Relaxed structures from a DFT study of MoO2Cl2 adsorbed on GaAs(100)-(2×2), ending in As-S pairs

They can include metastable forms and reference structures, such as a clean host or a free molecule. Learned potentials proposed many of the starting structures, and made any amorphous part.

A slab (As36Cl2Ga32H4MoO2S4), relaxed in r2SCAN+rVV10 with the first 36 atoms held:
81
Lattice="11.2952 0 0 0 11.2952 0 0 0 34" pbc="T T F"
H 3.928 4 5
H 10.191 4.471 5
H 9.575 9.648 5
H 4.544 10.119 5
As 6.583 0.917 6.046
As 1.889 1.906 6.046
As 0.935 6.565 6.046
As 7.536 7.554 6.046
As 3.643 3.648 6.442
As 10.476 4.823 6.442
As 9.291 9.296 6.442
As 4.828 10.471 6.442
Ga 2.82 0.202 7.57
Ga 5.652 2.622 7.57
Ga 0.201 2.829 7.589
Ga 2.623 5.642 7.589
Ga 8.467 5.849 7.57
Ga 0.004 8.27 7.57
Ga 5.848 8.477 7.589
Ga 8.271 11.29 7.589
As 9.883 1.412 8.9
As 7.059 4.236 8.859
As 4.236 7.059 8.9
As 1.412 9.883 8.859
As 4.236 1.412 9.121
As 9.883 7.059 9.121
As 1.412 4.236 9.159
As 7.059 9.883 9.159
Ga 0 0 10.432
Ga 5.648 0 10.432
Ga 2.824 2.824 10.432
Ga 8.471 2.824 10.432
Ga 0 5.648 10.432
Ga 5.648 5.648 10.432
Ga 2.824 8.471 10.432
Ga 8.471 8.471 10.432
As 1.455 1.361 11.849
As 7.016 1.466 11.837
As 4.301 4.179 11.843
As 9.819 4.292 11.848
As 7.106 7.004 11.848
As 1.367 7.111 11.837
As 9.948 9.826 11.842
As 4.174 9.937 11.847
Ga 8.498 0.012 13.079
Ga 11.272 2.824 13.098
Ga 2.837 5.644 13.08
Ga 5.63 8.465 13.092
Ga 5.669 2.833 13.419
Ga 8.455 5.637 13.434
Ga 0.018 8.477 13.417
Ga 2.81 11.282 13.427
As 9.874 1.419 14.438
As 1.405 4.246 14.404
As 4.215 7.062 14.424
As 7.056 9.905 14.388
As 4.244 1.416 14.899
As 7.07 4.215 14.947
As 9.904 7.051 14.908
As 1.407 9.874 14.935
Ga 2.591 2.924 16.041
Ga 5.453 5.77 16.032
Ga 8.349 8.667 16.003
Ga 11.195 0.231 16.066
Ga 8.595 2.584 16.125
Ga 0.236 5.523 16.099
Ga 2.923 8.24 16.091
Ga 5.878 11.193 16.066
S 4.751 9.375 17.203
S 10.472 3.655 17.255
S 3.677 4.759 17.256
As 6.431 7.702 17.324
S 9.351 10.43 17.255
As 7.68 0.767 17.615
As 0.822 2.014 17.574
As 2.04 6.426 17.615
Cl 8.313 5.904 18.421
Mo 6.924 7.27 19.907
O 5.286 6.937 20.138
O 7.189 8.924 20.106
Cl 8.023 6.248 21.629

A slab (As36Cl2Ga32H4MoO2S4), relaxed in r2SCAN+rVV10 with the first 36 atoms held:
81
Lattice="11.2952 0 0 0 11.2952 0 0 0 34" pbc="T T F"
H 3.928 4 5
H 10.191 4.471 5
H 9.575 9.648 5
H 4.544 10.119 5
As 6.583 0.917 6.046
As 1.889 1.906 6.046
As 0.935 6.565 6.046
As 7.536 7.554 6.046
As 3.643 3.648 6.442
As 10.476 4.823 6.442
As 9.291 9.296 6.442
As 4.828 10.471 6.442
Ga 2.82 0.202 7.57
Ga 5.652 2.622 7.57
Ga 0.201 2.829 7.589
Ga 2.623 5.642 7.589
Ga 8.467 5.849 7.57
Ga 0.004 8.27 7.57
Ga 5.848 8.477 7.589
Ga 8.271 11.29 7.589
As 9.883 1.412 8.9
As 7.059 4.236 8.859
As 4.236 7.059 8.9
As 1.412 9.883 8.859
As 4.236 1.412 9.121
As 9.883 7.059 9.121
As 1.412 4.236 9.159
As 7.059 9.883 9.159
Ga 0 0 10.432
Ga 5.648 0 10.432
Ga 2.824 2.824 10.432
Ga 8.471 2.824 10.432
Ga 0 5.648 10.432
Ga 5.648 5.648 10.432
Ga 2.824 8.471 10.432
Ga 8.471 8.471 10.432
As 1.457 1.363 11.845
As 7.016 1.464 11.85
As 4.301 4.179 11.848
As 9.818 4.291 11.838
As 7.1 7.006 11.845
As 1.371 7.109 11.845
As 9.946 9.829 11.842
As 4.172 9.94 11.838
Ga 8.495 0 13.093
Ga 11.276 2.831 13.086
Ga 2.847 5.647 13.098
Ga 5.616 8.467 13.087
Ga 5.663 2.834 13.433
Ga 8.454 5.629 13.417
Ga 0.015 8.484 13.414
Ga 2.814 11.284 13.418
As 9.893 1.415 14.429
As 1.402 4.246 14.407
As 4.225 7.069 14.441
As 7.056 9.874 14.393
As 4.234 1.412 14.916
As 9.885 7.047 14.885
As 1.424 9.88 14.923
As 7.059 4.237 14.953
Ga 8.205 8.503 16.027
Ga 11.264 0.265 16.054
Ga 8.603 2.6 16.082
Ga 2.591 2.95 16.062
Ga 0.22 5.548 16.075
Ga 5.522 5.88 16.087
Ga 2.922 8.249 16.101
Ga 5.87 11.162 16.055
S 9.304 10.453 17.096
S 10.434 3.698 17.241
S 3.678 4.784 17.236
S 4.781 9.341 17.241
As 7.677 0.779 17.579
As 0.794 2.055 17.598
As 2.023 6.434 17.598
As 6.43 7.691 17.597
O 9.969 7.795 18.299
O 0.638 9.755 18.33
Mo 10.62 9.093 19.181
Cl 9.254 10.44 20.424
Cl 0.299 8.089 20.956

A slab (As36Cl2Ga32H4MoO2S4), relaxed in r2SCAN+rVV10 with the first 36 atoms held:
81
Lattice="11.2952 0 0 0 11.2952 0 0 0 34" pbc="T T F"
H 3.928 4 5
H 10.191 4.471 5
H 9.575 9.648 5
H 4.544 10.119 5
As 6.583 0.917 6.046
As 1.889 1.906 6.046
As 0.935 6.565 6.046
As 7.536 7.554 6.046
As 3.643 3.648 6.442
As 10.476 4.823 6.442
As 9.291 9.296 6.442
As 4.828 10.471 6.442
Ga 2.82 0.202 7.57
Ga 5.652 2.622 7.57
Ga 0.201 2.829 7.589
Ga 2.623 5.642 7.589
Ga 8.467 5.849 7.57
Ga 0.004 8.27 7.57
Ga 5.848 8.477 7.589
Ga 8.271 11.29 7.589
As 9.883 1.412 8.9
As 7.059 4.236 8.859
As 4.236 7.059 8.9
As 1.412 9.883 8.859
As 4.236 1.412 9.121
As 9.883 7.059 9.121
As 1.412 4.236 9.159
As 7.059 9.883 9.159
Ga 0 0 10.432
Ga 5.648 0 10.432
Ga 2.824 2.824 10.432
Ga 8.471 2.824 10.432
Ga 0 5.648 10.432
Ga 5.648 5.648 10.432
Ga 2.824 8.471 10.432
Ga 8.471 8.471 10.432
As 1.458 1.354 11.836
As 7.016 1.463 11.848
As 4.298 4.183 11.848
As 9.818 4.292 11.841
As 7.102 7.009 11.839
As 1.366 7.115 11.847
As 9.948 9.827 11.848
As 4.17 9.941 11.844
Ga 8.494 -0.001 13.098
Ga 11.268 2.809 13.075
Ga 2.84 5.654 13.092
Ga 5.631 8.475 13.084
Ga 5.661 2.836 13.428
Ga 8.453 5.643 13.415
Ga 0.016 8.481 13.432
Ga 2.804 11.285 13.423
As 9.892 1.405 14.435
As 1.417 4.208 14.381
As 4.249 7.059 14.431
As 7.068 9.872 14.406
As 4.229 1.408 14.903
As 7.065 4.244 14.933
As 9.864 7.066 14.902
As 1.4 9.903 14.951
Ga 0.131 5.454 15.992
Ga 3.02 8.355 16.046
Ga 5.887 11.197 16.042
Ga 11.174 0.247 16.124
Ga 8.576 2.596 16.066
Ga 2.592 2.927 16.068
Ga 5.551 5.881 16.089
Ga 8.243 8.596 16.097
S 10.415 3.697 17.25
S 3.722 4.749 17.202
As 2.037 6.412 17.33
S 4.803 9.362 17.261
S 9.304 10.463 17.253
As 7.658 0.81 17.575
As 0.789 2.064 17.618
As 6.439 7.691 17.612
Cl 11.286 8.03 18.463
O 1.292 4.894 19.901
Mo 1.347 6.584 19.902
O 2.898 7.084 20.327
Cl 11.251 7.214 21.6
